Simulation summary

Within r2SCAN ΔSCF on r2SCAN+rVV10 geometries, an N atom (bonded to 2 C and Hf; N-C 1.45 to 1.46 Å, N-Hf 2.06 Å) of intact adsorbed Hf(NEtMe)4 on adsorbate-free Cu(111) (adsorbed at an areal density of 0.67/nm²) (remark: its lab check passed, but had no case like this; the hole is probably overscreened in this small cell; a charge-transfer final state, so the main line may lie higher) is found to have a core-level N 1s binding energy (from the Fermi level, calibrated to one measured line) of 397.93 eV.
Within PBEsol ΔSCF on r2SCAN+rVV10 geometries, an N atom (bonded to 2 C and Si, and to Mo of the surface) of intact adsorbed SiH3(NEt2) on bare Mo(110) (coverage 0.89 per nm²) (remark: its lab check passed, but had no case like this; at best metastable, as a reacted form is lower) is found to have a core-level N 1s binding energy (from the Fermi level, calibrated to one measured line) of 398.83 eV.
Within PBEsol ΔSCF on r2SCAN+rVV10 geometries, an N atom (in C12H30N4W; bonded to 2 C and W, and to Hf of the surface; N-C 1.47 to 1.48 Å, N-W 2.17 Å, N-surface Hf 2.47 Å) of reacted W(NtBu)2(NMe2)2 (turned into C12H31N4OW (with OH from the slab, on Hf and O)) on OH-terminated m-HfO₂(-111) (terminal OH: 2.3 nm⁻², bridging OH: 2.3 nm⁻²) (adsorbed at an areal density of 0.57/nm²) (remark: its lab check passed, but had no case like this; other products may be lower) is found to have a core-level N 1s binding energy (from the vacuum level of the adsorbate-free surface, calibrated to one measured line) of 403.15 eV.
An N atom (in a molecule with no bond to the surface; bonded to 2 C and Zr; one of 4 alike) of intact adsorbed Zr(NMe2)4 on low-cristobalite SiO₂ (101) facet carrying trimethylsilyloxy groups at 2.4/nm² and OH at 2.4/nm² (adsorbed at an areal density of 0.61/nm²) was studied in r2SCAN ΔSCF on r2SCAN+rVV10 geometries (remark: its lab check passed, but had no case like this; one of several forms of this termination), where its core-level N 1s binding energy (from the vacuum level of the adsorbate-free surface, calibrated to one measured line) equals 402.03 eV.